Calculated properties

| Crystal | Space group | Case | Theory | Remark | Volume [A^3/atom] |
|---|---|---|---|---|---|
| Sb$_{2}$Te | P4/nmm | - | r2SCAN+D3(BJ) | - | 32 |
| CdZn$_{3}$SeTe$_{3}$ | Amm2 | - | PET-OMat-S+D3(BJ) (machine-learned potential) | - | 28 |
| Sc$_{4}$AgZn | P4/mmm | - | MACE-MPA-0 (machine-learned potential) | - | 22 |
| Y6Ru4AgAu | I4/mmm | - | PET-OMAD-S (machine-learned potential) | - | 20 |
| Sc$_{2}$GeTe | R3m | - | r²SCAN | - | 24 |
| TaWNb | Amm2 | - | GGA-PBEsol | - | 17 |
| Ca$_{2}$PtO$_{4}$ | Pbam | - | GGA-PBEsol | - | 12 |
| B4 magnesium selenide | - | - | MACE-MPA-0+D3(BJ) (machine-learned potential) | - | 26 |
| MgAg$_{2}$SnTe$_{4}$ | I$\bar{4}$ | - | rev-vdW-DF2 | - | 34 |
| tristrontium diarsenide | P$\bar{3}$m1 | - | LDA | - | 31 |
| Si$_{2}$S$_{3}$ | R$\bar{3}$m | - | rVV10 | doubtful: it relaxed to a cell whose proportions differ from the given one's by over 8% | 18 |
| K$_{2}$NaI$_{3}$ | Immm | - | r²SCAN | - | 41 |
| Cd$_{2}$HgBe$_{2}$Te$_{5}$ | R3m | - | r²SCAN | - | 30 |
| CdBe$_{3}$SeTe$_{3}$ | R3m | at 2 gigapascals | r²SCAN | - | 23 |
| Na$_{2}$PbSnCl$_{6}$ | R3 | - | GGA-PBEsol | - | 28 |
| AlSiCN | P3m1 | -0.8% uniaxial strain parallel to [11$\bar{2}$0] | LDA | - | 10 |